[vdW-DF-C09] Ge3SnSi2N8 (space group Pm): E_mix (ref. Ge3Si3N8 and Ge3Sn3N8, both Pm) = 32.11 meV atom⁻¹